Calculated properties

When a Si atom (in HISi; bonded to H and I, and to O and Ru of the surface) of reacted SiH2I2 (split into HISi (on O and Ru), H (on Ru) and I (on Ru)) on (2×2)-O_hcp/Ru(0001) at θ_O = 0.25 (coverage 0.99 per nm²) is calculated with PBEsol ΔSCF on r2SCAN+rVV10 geometries (remark: its lab check passed, but had no case like this; other products may be lower), the EB(Si 2p3/2) (EF = 0, calibrated to one experimental line) is 100.09 eV. When Nb7As4 (space group C2/m) (r2SCAN structure, axes b < c < a) is calculated with PBEsol + Boltzmann transport with a constant relaxation time (remark: the same calculation in r2SCAN missed its lab check on Hall coefficients for a constant mean free path; a component's sign depends on the scattering that is assumed), the orientationally averaged weak-field ordinary Hall coefficient at 295 K is -2.77 ×10⁻¹⁰ m³/C. When cleavage fracture on a (0001) plane decorated with Sb_Co substitutional defects in Co (space group P63/mmc, hexagonal) (4.78 Sb per nm² or 1 per 4 primitive cells of the plane, neutral cell, cut between atomic planes 1.98 Å apart) is calculated with DFT-PBEsol, the traction at a rigid opening displacement of 2.2 Å is 4.08 GPa. We ran DFT-r2SCAN on Si at the Σ17 [001] (530) STGB in Mo (bcc) (substituting for Mo, 3.46 solute atoms per nm²) and found that its minimum Si-Mo distance is 2.42 Å, its net atomic charge of the Si solute from Bader analysis is -0.49 e and its increase in normal expansion over the pure, solute-free grain boundary is -0.17 Å. When the first transition state in the aqueous cleavage of the Si-O bond of Si(CH(CH3)2)(OH)2-OSiH3 (a cluster model of a low-k film or a silane's monolayer) by acid hydrolysis with H3O⁺ (3 further explicit waters, etchant at 1 mol/L, associative path; at this point: Si-O forms and 2 H transfers) is calculated with ωB97M-V/SMD//B3LYP-D4, the Si-O Wiberg bond order (bond to the leaving group) is 0.47, the IAO charge on the central Si atom is 1.77 e, the IAO partial charge of the leaving oxygen atom is -0.88 e and the Si-O Wiberg bond order (forming bond) is 0.33. When the point defect O_i in rutile SnO2 (charge 0, atom: O with 3 Sn at 2.05 to 2.10 Å and 1 O at 2.56 Å, 2.6 Å from the defect) is calculated with DFT-r2SCAN, the O Bader charge q (ground state) is -1.27 e and the Δq_Bader(O) relative to the pristine bulk is 0.02 e. We ran CCSD(T)//ωB97X-D3(BJ) on gaseous GaF(OH)2 (name: fluorodihydroxogallium) (remark: not checked against measurements) and found that its vertical ionization energy is 12.34 eV, its adiabatic ionization energy is 11.47 eV, its electron affinity at the fixed neutral geometry is 0.17 eV, its adiabatic electron affinity (AEA) is 0.89 eV and its vertical detachment energy of the anion is 2.35 eV. When B3-type Ga0.75Sc0.25N with Al at 33.3% cation-site occupancy (stress-free, one quasi-random Ga20Al16Sc12N48 cell) is calculated with r2SCAN+rVV10, the effective CN of N is 3.9 and the mean bond length at N sites is 1.958 Å. We ran DFT-r2SCAN on a Zn atom (bonded to 4 O at 1.91 to 2.14 Å) in melt-quenched amorphous InGaZnO4 (quench rate 3 K/ps) (defect-free, quenched sample 7) (remark: such values missed their lab check; a learned potential made the glass) and found that its electric quadrupole interaction constant C_Q(⁶⁷Zn) is -20.0 MHz and its EFG asymmetry parameter η is 0.71. When a free-standing (010) film of 3 cation layers cut from monoclinic (P21/c) ZrO2 (bare) is calculated with one-shot HSE06 on r2SCAN+rVV10 orbitals and geometries (remark: this method missed its lab check; it may have no barrier to the lower form; only metastable; the k-mesh can miss a band edge), the IP (bulk VBM, average of both sides) is 8.89 eV. When a surface O atom (bonded to H and Si, and to Al of the adsorbate; donating an H bond to O; 0.1 Å above the adsorbate-free surface's top heavy atom) beside intact adsorbed AlMe2Cl on (0001) face of SiC (4H polytype) bearing one OH per uppermost Si atom (coverage 1.02 per nm²) is calculated with r2SCAN+rVV10 (remark: an idealized termination), the d(O–H) is 1.01 Å, the d(O–Si) is 1.72 Å, the O–Al bond length to the adsorbate is 2.00 Å and the H···O distance of the donated hydrogen bond is 1.70 Å. When the point defect Zn_Ga in GaN is calculated with DFT-r2SCAN, the number of unpaired electrons (q = 0) is 1 and the number of unpaired electrons (q = -1) is 0.0.